Simulation summary

According to PBE0-D3(BJ)//ωB97X-D3(BJ), the gas-phase ion-pair formation e⁻ + FeCpMe(CO)2 → FeCpMe(CO)⁻ + CO⁺ + e⁻ (remark: not checked against measurements; the double hybrid and the other functionals disagree) has a thermochemical threshold energy at 0 K of 14.32 eV.

According to HSE06 on r2SCAN geometries, an O atom (neighbours In at 2.06 Å (which has 5 O), In at 2.07 Å (5 O), In at 2.07 Å (6 O); 2.51 Å from the defect) at an O vacancy (charge 0; the missing O was bonded to 4 In; nearest metals In at 1.9 Å, In at 2.0 Å, In at 2.4 Å, In at 2.5 Å and In at 3.6 Å) in amorphous In2O3 (a-In2O3) (remark: such values missed their lab check; a learned potential made the glass; it may ionize in a larger cell) has a quadrupole coupling C_Q of ¹⁷O of 5.97 MHz and a field-gradient asymmetry η of 0.39.

According to LAK ΔSCF on r2SCAN geometries, an O atom (bonded to 2 Si at 1.57 to 1.59 Å with an angle of 154°; 2.5 Å from the defect's centre; 3.4 Å into the amorphous SiO2 from the electrode's outer plane) at interstitial O (1.8 Å into the amorphous SiO2 from the electrode's outer plane) in a stack of amorphous SiO2 capacitor with TiN(001) electrodes and 1.7 excess O atoms per nm² (remark: atoms' shifts narrowly missed their lab check; one small model of the interface) has a core-level O 1s binding-energy shift (relative to the same atom without the defect) of -0.03 eV.

According to ωB97X-D3(BJ), the gas-phase reaction Ru(cymene) + Si(OH)3(Si(OH)3) → Ru(Si(OH)3)2(cymene) (second reactant: a molecular model of an oxygen vacancy, which is an Si-Si bond; surface modeled: silica; cymene: p-cymene) (remark: the new group bends back onto the metal, which a surface may not allow) has a Si-Si distance (broken bond, in the product) of 2.97 Å, a Si-Si Mayer bond order (broken bond, in the product) of 0.15, a Ru-Si distance (shorter new bond in the product) of 2.23 Å, a Ru-Si Mayer bond order (shorter new bond in the product) of 0.94, a Ru-Si distance (longer new bond in the product) of 2.31 Å and a Ru-Si Mayer bond order (longer new bond in the product) of 0.92.